First-principles data

We ran r²SCAN-L on orthorhombic Ta3NbW5 in Imm2, orthorhombic and found that its N(E) within ~0.4 eV of E_F is 0.687 states/eV per atom.
When monoclinic Ir7NiGe4 in C2/m, monoclinic is calculated with r2SCAN, the N(E) within ~0.4 eV of E_F is 0.566 states/eV per atom.
We ran r2SCAN on a neutral palladium monovacancy (V_Pd) (next to 2 Ag, 8 Pd and 2 Pt) in tetragonal PtPd6Ag in P4/mmm, tetragonal (simulation box of 32 atoms) and found that its N(E) within ~0.4 eV of E_F is 1.417 states/eV per atom.
We ran r²SCAN+D4 on neutral copper in an interstitial position (Cu_i) in rhombohedral Na3HgF6 in R3, rhombohedral (simulation box of 30 atoms) and found that its N(E) within ~0.4 eV of E_F is 0.032 states/eV per atom, its degree of spin polarisation around E_F is -22.46 %, its total magnetic moment per cell is 2 μ_B and its largest atomic spin magnetic moment is 1.194 μ_B.
When Y3Se2 in P-3m1 is calculated with r2SCAN, the N(E) within ~0.4 eV of E_F is 0.672 states/eV per atom.
We ran HSEsol on hexagonal AlB2 (aluminum diboride) in P6/mmm, hexagonal and found that its N(E) within ~0.4 eV of E_F is 0.112 states/eV per atom.
When Cd substituting for Mg in MgLaSn2 in I-42m (1 in 8) is calculated with HSE06, the N(E) within ~0.4 eV of E_F is 0.231 states/eV per atom.
We ran HISS on a neutral silicon monovacancy (V_Si) (site 2 of 3) in monoclinic NbTi3Si3Ge in Pm, monoclinic (simulation box of 32 atoms) and found that its N(E) within ~0.4 eV of E_F is 0.421 states/eV per atom.
When rhombohedral CuSn2SeS3 in R-3m, rhombohedral is calculated with PBEsol, the N(E) within ~0.4 eV of E_F is 0.358 states/eV per atom.
When Pd6CuIn in P4/mmm is calculated with HISS (remark: doubtful: it relaxed to a cell whose proportions differ from the given one's by over 8%), the N(E) within ~0.4 eV of E_F is 0.509 states/eV per atom.
When Al substituting for Ga in Ti5IrGa2 in I4/mmm (12.5% Al) is calculated with LDA, the N(E) within ~0.4 eV of E_F is 0.882 states/eV per atom.
We ran MS0 on S substituting for N (next to 2 Fe) in Ca2FeN2 in C2/m (1 in 12) (remark: not the ground state; doubtful: the cells may be in different spin or electronic states, so their differences needn't come from the stated change) and found that its N(E) within ~0.4 eV of E_F is 0.143 states/eV per atom, its degree of spin polarisation around E_F is 18.54 %, its total magnetic moment per cell is 16.93 μ_B and its largest atomic spin magnetic moment is 2.460 μ_B.
When neutral antisite nickel on the chromium sublattice (Ni_Cr) in hexagonal CrNiP in P-62m, hexagonal (simulation box of 27 atoms) is calculated with HSE06, the N(E) within ~0.4 eV of E_F is 0.229 states/eV per atom, the degree of spin polarisation around E_F is -11.14 %, the total magnetic moment per cell is 23.66 μ_B and the largest atomic spin magnetic moment is 3.113 μ_B.
We ran r2SCAN on a neutral Co vacancy (site 2 of 3) in Mn6Co5Pt in Immm (24-atom cell) and found that its N(E) within ~0.4 eV of E_F is 0.882 states/eV per atom, its degree of spin polarisation around E_F is 38.65 %, its total magnetic moment per cell is 48.78 μ_B and its largest atomic spin magnetic moment is 3.376 μ_B.
When tin replacing zinc (Sn_Zn) (next to 1 Co, 2 Mg and 9 Zn) in triclinic MgCoZn11 in P-1, triclinic (1 out of 22) is calculated with rev-vdW-DF2, the N(E) within ~0.4 eV of E_F is 0.337 states/eV per atom.
When cobalt replacing germanium (Co_Ge) in trigonal TaGe2 (tantalum digermanide) in P3_212, trigonal (1 out of 18) is calculated with r2SCAN, the N(E) within ~0.4 eV of E_F is 0.312 states/eV per atom, the degree of spin polarisation around E_F is -9.36 %, the total magnetic moment per cell is 1.746 μ_B and the largest atomic spin magnetic moment is 1.716 μ_B.